Simulation summary

Compound; Space group; System; Method; Result
MgBa5; #12; -; GGA-PBEsol; lowest zone-center optical phonon frequency (negative if imaginary) 34.44 cm-1
MgCl2; -; sheet, in-plane ε_xx = ε_yy = -0.5%; HSE12s; lowest zone-center optical phonon frequency (negative if imaginary) 158.1 cm-1
HgCa3O; #221; -; LDA; lowest zone-center optical phonon frequency (negative if imaginary) 82.36 cm-1
BaHSeBr; P63mc; -; N12; "lowest zone-center optical phonon frequency (negative if imaginary) 27.02 cm-1; one-third of the trace of the high-frequency dielectric tensor 3.421; mean long-wavelength refractive index 1.850; birefringence n_∥ − n_⊥ relative to the optic axis -0.100"
Al2Pt2Co; #44; -; EAM (force field); lowest zone-center optical phonon frequency (negative if imaginary) 79.34 cm-1
Co6IrMo; #123; -; SevenNet-0 (machine-learned potential); lowest zone-center optical phonon frequency (negative if imaginary) 117.0 cm-1
W3Ta2Ge; #65; -; PET-OMAD-S (machine-learned potential); lowest zone-center optical phonon frequency (negative if imaginary) 43.93 cm-1
β-USi2; #191; +2% (10-10) biaxial strain; r²SCAN; lowest zone-center optical phonon frequency (negative if imaginary) 157.9 cm-1
Rh2NiGe3; #164; -; PET-OMat-S (machine-learned potential); lowest zone-center optical phonon frequency (negative if imaginary) -59.23 cm-1
CO2; #136; -; rVV10; lowest zone-center optical phonon frequency (negative if imaginary) 101.4 cm-1
GaSc6LaN8; #12; -; PET-OMAD-S (machine-learned potential); lowest zone-center optical phonon frequency (negative if imaginary) -226.4 cm-1
TiSiC2; #186; -; LDA; lowest zone-center optical phonon frequency (negative if imaginary) 106.5 cm-1
ZnTiH6; Fm-3m; -; PET-MAD-S 1.6 (machine-learned potential); lowest zone-center optical phonon frequency (negative if imaginary) -260.6 cm-1
LiCaGe; #194; -; PET-OMat-S (machine-learned potential); lowest zone-center optical phonon frequency (negative if imaginary) 17.45 cm-1
Ga2Sb4N3P3; #156; -; GGA-PBEsol; lowest zone-center optical phonon frequency (negative if imaginary) 12.24 cm-1
TaVCSe2; #156; -; HSE06+D3(BJ); lowest zone-center optical phonon frequency (negative if imaginary) 117.5 cm-1